Simulation summary

Compound & Symmetry & Theory & Remark & Mixing energy relative to MgZnTe$_2$ and MgCdTe$_2$ in the P3m1 structure [meV atom⁻¹] \\
\hline
CdZn$_2$Mg$_3$Te$_6$ & P31m & TPSS & doubtful: it includes the strain energy of another functional's geometry & -3.485 \\